Calculated properties

We ran an optimally tuned hybrid (PBE-based) on Tl2Cu2Zr3Se8 (space group C2/m) and found that its tuned share of exact exchange at short range is 28.6 % and its spread of the Wannier function that it's tuned on is 2.85 Å².

We ran an optimally tuned hybrid (PBE-based) on rubidium mercury tin selenide (Rb2HgSnSe4) (space group I-42m) and found that its tuned share of exact exchange at short range is 31.2 % and its spread of the Wannier function that it's tuned on is 2.52 Å².

When B3 BeTe is calculated with an optimally tuned hybrid (PBE-based), the tuned share of exact exchange at short range is 35.2 % and the spread of the Wannier function that it's tuned on is 2.81 Å².

We ran an optimally tuned hybrid (PBE-based) on lithium yttrium fluoride (LiYF4) (space group I41/a) and found that its tuned share of exact exchange at short range is 44.8 % and its spread of the Wannier function that it's tuned on is 0.59 Å².

We ran an optimally tuned hybrid (PBE-based) on magnesium cadmium selenide (MgCd2Se3) (space group Imm2) and found that its tuned share of exact exchange at short range is 34.6 % and its spread of the Wannier function that it's tuned on is 2.71 Å².

When magnesium zinc oxide (MgZn3O4) (space group Cm) is calculated with an optimally tuned hybrid (PBE-based), the tuned share of exact exchange at short range is 31.6 % and the spread of the Wannier function that it's tuned on is 0.87 Å².

When strontium aluminum oxide (SrAl4O7) (space group C2/c) is calculated with an optimally tuned hybrid (PBE-based), the tuned share of exact exchange at short range is 37.2 % and the spread of the Wannier function that it's tuned on is 0.90 Å².

We ran an optimally tuned hybrid (PBE-based) on SnGeO4 (space group Cmmm) and found that its tuned share of exact exchange at short range is 25.4 % and its spread of the Wannier function that it's tuned on is 0.82 Å².

When lutetium uranium oxide (Lu2UO6) (space group P2/c) is calculated with an optimally tuned hybrid (PBE-based), the tuned share of exact exchange at short range is 22.4 % and the spread of the Wannier function that it's tuned on is 1.19 Å².

We ran an optimally tuned hybrid (PBE-based) on ilmenite BiNaO3 and found that its tuned share of exact exchange at short range is 19.5 % and its spread of the Wannier function that it's tuned on is 0.93 Å².

When CuAlSiSe4 (space group I-4) is calculated with an optimally tuned hybrid (PBE-based), the tuned share of exact exchange at short range is 34.0 % and the spread of the Wannier function that it's tuned on is 2.31 Å².

When In2ZnGeO6 (space group R3) is calculated with an optimally tuned hybrid (PBE-based), the tuned share of exact exchange at short range is 23.6 % and the spread of the Wannier function that it's tuned on is 1.17 Å².

When SbO5As (space group P212121) is calculated with an optimally tuned hybrid (PBE-based), the tuned share of exact exchange at short range is 26.4 % and the spread of the Wannier function that it's tuned on is 0.85 Å².

When ZnAg2SiTe4 (space group I-4) is calculated with an optimally tuned hybrid (PBE-based), the tuned share of exact exchange at short range is 31.8 % and the spread of the Wannier function that it's tuned on is 3.19 Å².

We ran an optimally tuned hybrid (PBE-based) on Al2Cu2Te3S (space group C2) and found that its tuned share of exact exchange at short range is 32.8 % and its spread of the Wannier function that it's tuned on is 3.11 Å².

When SiSe (space group Cmc21) is calculated with an optimally tuned hybrid (PBE-based), the tuned share of exact exchange at short range is 33.8 % and the spread of the Wannier function that it's tuned on is 2.26 Å².

When AgHg2GaS4 (space group I-42m) is calculated with an optimally tuned hybrid (PBE-based), the tuned share of exact exchange at short range is 25.0 % and the spread of the Wannier function that it's tuned on is 2.30 Å².

When α-ZnP2O6 (space group C2/c) is calculated with an optimally tuned hybrid (PBE-based), the tuned share of exact exchange at short range is 36.3 % and the spread of the Wannier function that it's tuned on is 0.81 Å².

We ran an optimally tuned hybrid (PBE-based) on Ga2AlAsTe3 (space group P1) and found that its tuned share of exact exchange at short range is 30.3 % and its spread of the Wannier function that it's tuned on is 3.09 Å².

When Ga2AlSb3 (space group I-4m2) is calculated with an optimally tuned hybrid (PBE-based), the tuned share of exact exchange at short range is 25.8 % and the spread of the Wannier function that it's tuned on is 3.95 Å².

We ran an optimally tuned hybrid (PBE-based) on Sb2AsS2 (space group C2/m) and found that its tuned share of exact exchange at short range is 21.5 % and its spread of the Wannier function that it's tuned on is 5.92 Å².

We ran an optimally tuned hybrid (PBE-based) on defect chalcopyrite ZnGa2Te4 (space group I-4) and found that its tuned share of exact exchange at short range is 30.2 % and its spread of the Wannier function that it's tuned on is 3.31 Å².

We ran an optimally tuned hybrid (PBE-based) on Ruddlesden-Popper TiSr2O4 and found that its tuned share of exact exchange at short range is 23.1 % and its spread of the Wannier function that it's tuned on is 1.34 Å².

When Ruddlesden–Popper Sn2Ba3O7 is calculated with an optimally tuned hybrid (PBE-based), the tuned share of exact exchange at short range is 23.2 % and the spread of the Wannier function that it's tuned on is 1.45 Å².